Computed values

Compound, Space group, Case, Functional, Lowest optical phonon at the zone centre (negative if imaginary) [cm⁻¹]
cinnabar (HgS), -, "(101̄0) biaxial strain, ε = -0.75%", PBEsol+D3(BJ), 50.52
Li₂MnCoP₂, P4̄m2, "under biaxial strain of +1% in the (001) plane, other dimensions fixed", GGA-PBEsol, 234.6
In₂GaPAs₂, Imm2, "(100) biaxial strain, ε = +1.5%", vdW-DF-C09, 49.04
SnSi₁₁, P4̄m2, -, GFN1-xTB (tight binding), 50.26